formula	case	method	remark	substitution energy [eV]
CuAu-type CuInS2	Bi_Cu, sublattice concentration 1/8	r²SCAN+SOC	doubtful: it includes the strain energy of another functional's geometry	2.47